Simulation summary

formula, symmetry, system, theory, remark, N(E) within ~0.4 eV of E_F [states/eV per atom]
tetragonal HfAuAg, #129, "point defect Ni_Au, 1 in every 8 substituted", HSE12s, -, 0.357
Sc3Zr3FeBi2, P-62m, "W substituting for Zr, 16.7% W", hybrid DFT (HSE06), "doubtful: the cells may differ in a second way, such as a distortion that only some of them made, so their differences needn't come from the stated change", 0.555
Pd3Ni3Ag2Sn4, P2/m, -, HISS, -, 0.233
V6MnIn, Pm-3, "neutral V-on-Mn antisite, 32-atom cell", DFT (r2SCAN), -, 0.997
orthorhombic BaCa2Au2, #36, -, GAM, -, 0.719
PdAu, R-3m, "Hg substituting for Au, 1 in 16", DFT-LDA, -, 0.683
trigonal Ni6AuAg3Sn2, #156, -, LAK, doubtful, 0.752
MgCuIn4, I4/mcm, "Ag substituting for Mg, 1 in 4", rev-vdW-DF2, doubtful, 0.329
La4Te3S, R-3m, -, DFT (PBEsol), -, 0.628
hexagonal IrGa2, #189, "point defect In_Ga (12-fold site), 1 in every 18 substituted", hybrid DFT (HSE06), -, 0.213
rhombohedral In5Al2N3As4, #160, "point defect Sn_In (site 5 of 5), 1 in every 15 substituted", r2SCAN+SOC, -, 0.062
tetragonal MgZr3Ti2, #123, "point defect In_Mg, 1 in every 4 substituted", hybrid DFT (HSE06), -, 0.799
tetragonal CsFe2P2, #139, -, HISS, -, 0.451
trigonal YbRh6P4, #143, "point defect S_P (9-fold site), 1 in every 12 substituted", hybrid DFT (HSE06), -, 0.382
tetragonal BaPdSiGe2, #107, "point defect In_Ge, 1 in every 10 substituted", DFT (PBEsol), -, 0.354
orthorhombic Ni5B3, #69, "point defect Zn_Ni (4-fold site), 1 in every 20 substituted", BEEF-vdW, -, 0.488